{"formula": "patronite vanadium tetrasulfide", "sg": "C2/c", "case": "at 300 kelvin", "xc": "r2SCAN+rVV10", "lattice thermal conductivity [W/(m K)]": 6.8, "isotopically pure lattice thermal conductivity [W/(m K)]": 6.8, "lattice thermal conductivity in 100 nm grains [W/(m K)]": 4.7, "lattice thermal diffusivity [mm²/s]": 4.1, "isochoric heat capacity [MJ/(m³ K)]": 1.68, "heat capacity weighted anharmonic linewidth percent of frequency": 1.1}
{"formula": "rhombohedral HgGa4As4Se", "sg": "R3m", "case": "at 600 kelvin", "xc": "r2SCAN+rVV10", "lattice thermal conductivity (a) [W/(m K)]": 2.4, "lattice thermal conductivity (b) [W/(m K)]": 2.4, "lattice thermal conductivity (c) [W/(m K)]": 0.59}
{"formula": "rhombohedral Sr3In(BO3)3", "sg": "R-3", "case": "at 600 kelvin", "xc": "r2SCAN", "lattice thermal conductivity [W/(m K)]": 1.2, "isotopically pure lattice thermal conductivity [W/(m K)]": 1.2, "lattice thermal conductivity in 100 nm grains [W/(m K)]": 1.1, "lattice thermal diffusivity [mm²/s]": 0.40, "isochoric heat capacity [MJ/(m³ K)]": 2.91, "heat capacity weighted anharmonic linewidth percent of frequency": 6.9}
{"formula": "cubic Ba2CePtO6", "sg": "Fm-3m", "case": "at 600 kelvin", "xc": "r2SCAN", "lattice thermal conductivity [W/(m K)]": 2.8, "isotopically pure lattice thermal conductivity [W/(m K)]": 2.8, "lattice thermal conductivity in 100 nm grains [W/(m K)]": 2.4, "lattice thermal diffusivity [mm²/s]": 1.1, "isochoric heat capacity [MJ/(m³ K)]": 2.61, "heat capacity weighted anharmonic linewidth percent of frequency": 4.5}
{"formula": "TlCuAsO4", "sg": "C2/c", "case": "at 300 K", "xc": "r2SCAN", "lattice thermal conductivity [W/(m K)]": 1.1, "isotopically pure lattice thermal conductivity [W/(m K)]": 1.1, "lattice thermal conductivity in 100 nm grains [W/(m K)]": 0.95, "lattice thermal diffusivity [mm²/s]": 0.53, "isochoric heat capacity [MJ/(m³ K)]": 2.00, "heat capacity weighted anharmonic linewidth percent of frequency": 3.0}
{"formula": "CoSn(BO3)2", "sg": "R-3", "case": "at 300 K", "xc": "r2SCAN+U", "lattice thermal conductivity (a) [W/(m K)]": 16, "lattice thermal conductivity (b) [W/(m K)]": 16, "lattice thermal conductivity (c) [W/(m K)]": 13}
{"formula": "Ca2CrNbO6", "sg": "P21/c", "case": "at 600 K", "xc": "r2SCAN+U", "lattice thermal conductivity (a) [W/(m K)]": 3.8, "lattice thermal conductivity (b) [W/(m K)]": 3.5, "lattice thermal conductivity (c) [W/(m K)]": 3.9}
{"formula": "tetragonal MgGeP2 (magnesium germanium phosphide)", "sg": "P-4m2", "case": "at 600 kelvin", "xc": "r2SCAN", "lattice thermal conductivity (a) [W/(m K)]": 16, "lattice thermal conductivity (b) [W/(m K)]": 16, "lattice thermal conductivity (c) [W/(m K)]": 10}
{"formula": "delta-yttrium pyrosilicate", "sg": "Pnma", "case": "at 600 kelvin", "xc": "r2SCAN", "lattice thermal conductivity [W/(m K)]": 3.1, "isotopically pure lattice thermal conductivity [W/(m K)]": 3.1, "lattice thermal conductivity in 100 nm grains [W/(m K)]": 2.5, "lattice thermal diffusivity [mm²/s]": 1.1, "isochoric heat capacity [MJ/(m³ K)]": 2.87, "heat capacity weighted anharmonic linewidth percent of frequency": 3.2}
{"formula": "hexagonal CaGa2P2", "sg": "P6_3/mmc", "case": "at 600 kelvin", "xc": "r2SCAN", "lattice thermal conductivity (a) [W/(m K)]": 5.0, "lattice thermal conductivity (b) [W/(m K)]": 5.0, "lattice thermal conductivity (c) [W/(m K)]": 3.9}
{"formula": "monoclinic YSbS3", "sg": "P2_1/m", "case": "at 600 kelvin", "xc": "r2SCAN+rVV10", "lattice thermal conductivity (a) [W/(m K)]": 1.7, "lattice thermal conductivity (b) [W/(m K)]": 2.6, "lattice thermal conductivity (c) [W/(m K)]": 1.3}
{"formula": "cubic YAgGe", "sg": "F-43m", "case": "at 300 kelvin", "xc": "r2SCAN", "remark": "metallic, and in good metals electrons carry most of the heat; the lattice part leaves out scattering by electrons, so may be too high", "lattice thermal conductivity [W/(m K)]": 4.2, "isotopically pure lattice thermal conductivity [W/(m K)]": 4.3, "lattice thermal conductivity in 100 nm grains [W/(m K)]": 2.2, "lattice thermal diffusivity [mm²/s]": 2.4, "isochoric heat capacity [MJ/(m³ K)]": 1.76, "heat capacity weighted anharmonic linewidth percent of frequency": 1.5}
{"formula": "PtSe2", "sg": "R-3m", "case": "at 600 K", "xc": "r2SCAN+rVV10", "lattice thermal conductivity (a) [W/(m K)]": 28, "lattice thermal conductivity (b) [W/(m K)]": 28, "lattice thermal conductivity (c) [W/(m K)]": 0.50}
{"formula": "rhombohedral CoTi4(PO4)6", "sg": "R-3", "case": "at 300 kelvin", "xc": "r2SCAN+U", "lattice thermal conductivity [W/(m K)]": 2.6, "isotopically pure lattice thermal conductivity [W/(m K)]": 2.6, "lattice thermal conductivity in 100 nm grains [W/(m K)]": 2.1, "lattice thermal diffusivity [mm²/s]": 1.2, "isochoric heat capacity [MJ/(m³ K)]": 2.13, "heat capacity weighted anharmonic linewidth percent of frequency": 3.0}
{"formula": "orthorhombic ordered Hg0.5Zn0.5Te", "sg": "Pmn2_1", "case": "at 300 kelvin", "xc": "r2SCAN+rVV10", "lattice thermal conductivity (a) [W/(m K)]": 1.3, "lattice thermal conductivity (b) [W/(m K)]": 0.80, "lattice thermal conductivity (c) [W/(m K)]": 0.96}
{"formula": "rhombohedral TiVO3", "sg": "R3c", "case": "at 300 kelvin", "xc": "r2SCAN+U", "lattice thermal conductivity (a) [W/(m K)]": 14, "lattice thermal conductivity (b) [W/(m K)]": 14, "lattice thermal conductivity (c) [W/(m K)]": 17}